First-principles data

Calculations on Ba2AuO2F (#166) with HSE06 yield a bulk elastic modulus of 46 GPa.
Calculations on MgBeGe2P3Sb (#1) with SevenNet-l3i5 (machine-learned potential) yield a bulk elastic modulus of 60 GPa.
With PET-MAD-S 1.6 (machine-learned potential), we obtain for Ta4SnC2As (#187) a bulk elastic modulus of 169 GPa.
With PBEsol, we obtain for YGa3Al2 (#164) a bulk elastic modulus of 78 GPa.
Calculations on SeS3 (#1) with rev-vdW-DF2 yield a bulk elastic modulus of 14 GPa.
Calculations on Hf4C2AsTe (#187) with PBEsol yield a bulk elastic modulus of 169 GPa.
Calculations on CoPdNi4 (#156) with PBEsol yield a bulk elastic modulus of 223 GPa.
Calculations on CaHgO2 (C2/m) with MACE-MPA-0+D3(BJ) (machine-learned potential) yield a bulk elastic modulus of 73 GPa.
With PBEsol, we obtain for Mg4CoIr3Sn4 (#121) a bulk elastic modulus of 92 GPa.
With PBEsol, we obtain for CrAl12 (#204) a bulk elastic modulus of 94 GPa.
With rigid-ion Morse (force field), we obtain for Sc2TiO5 (Cmcm) a bulk elastic modulus of 177 GPa.
With PBEsol, we obtain for Hg3Se2Te (#9) a bulk elastic modulus of 48 GPa.
With MACE-MPA-0 (machine-learned potential), we obtain for MgY2S3 (#139) a bulk elastic modulus of 86 GPa.
Calculations on Ba2ScPd4Sb3 (#115) with PET-OMAD-S (machine-learned potential) yield a bulk elastic modulus of 76 GPa.
Calculations on PtPd2Au (#12) with PET-OMat-S (machine-learned potential) yield a bulk elastic modulus of 175 GPa.
With PBEsol, we obtain for MnNiSn (#216) a bulk elastic modulus of 112 GPa.
Calculations on Ti12CuNi3 (I4/mmm) with PBEsol yield a bulk elastic modulus of 137 GPa.
With PBEsol, we obtain for Ba2CaPbSe4 (#10) a bulk elastic modulus of 46 GPa.
Calculations on GaAl4As2Sb3 (#8) with MACE-MPA-0 (machine-learned potential) yield a bulk elastic modulus of 58 GPa.
Calculations on PtSbSe (Pmn21) with MACE-MPA-0 (machine-learned potential) yield a bulk elastic modulus of 96 GPa.
With PET-OMat-S (machine-learned potential), we obtain for Mg8SiSn3 (#221) a bulk elastic modulus of 44 GPa.
Calculations on KNa2Au3P2 (#166) with r²SCAN yield a bulk elastic modulus of 34 GPa.
With PET-MAD-S 1.6 (machine-learned potential), we obtain for GaAl3BAs5 (Imm2) a bulk elastic modulus of 75 GPa.
Calculations on AlGaS2I2 (Pc) with PET-OMat-S+D3(BJ) (machine-learned potential) yield a bulk elastic modulus of 19 GPa.